Computed values

[SevenNet-0 (machine-learned potential)] zirconium vanadium ruthenium silicide (Zr2VRu3Si3) (#38), uniaxial [001] strain of +3%: E_strained − E_unstrained = 5.839 meV atom⁻¹, σ (uniaxial, tension positive) = 4.164 GPa
[PBEsol] lead hafnium niobium oxide (Pb2HfNbO6) (#123), uniaxial [001] strain of -1%: E_strained − E_unstrained = 1.334 meV atom⁻¹, σ (uniaxial, tension positive) = -2.895 GPa
[PET-OMAD-S (machine-learned potential)] copper aluminum gallium oxide (Cu4AlGa3O8) (#164), under biaxial strain of -2.4% in the (0001) plane: E_strained − E_unstrained = 11.91 meV atom⁻¹, ⟨σ∥⟩ (tension positive) = -7.788 GPa
[rigid-ion Morse (force field)] Zr2GeSiO8 (#82), under biaxial strain of +1% in the (100) plane: E_strained − E_unstrained = 2.751 meV atom⁻¹, ⟨σ∥⟩ (tension positive) = 4.192 GPa